Calculated properties

## Cd2 S4 Se1 Zn3 [I-4m2, #119], fixed Mg2Zn3S4Se cell
r2SCAN results
avg. NN distance rNN: 2.382 Å
average nearest-neighbor distance at the 4-coordinate Cd site: 2.536 Å